Computed values

HSE06 run on rhombohedral BiRbF₄ (R3̄m) finished: calculated least direct gap = 6.12 eV
PBEsol, harmonic run on L12 InLa₃ (Pm3̄m) finished: lowest optical phonon at Γ (negative if imaginary) by PBEsol = 44 cm⁻¹, highest phonon at Γ without the LO shift by PBEsol = 105 cm⁻¹, lowest phonon among the waves that double the cell (negative if imaginary) by PBEsol = 30 cm⁻¹, most imaginary phonon (negative, or 0 if there is none) by PBEsol = 0 cm⁻¹, top of the phonon spectrum by PBEsol = 108 cm⁻¹, mean phonon frequency by PBEsol = 70 cm⁻¹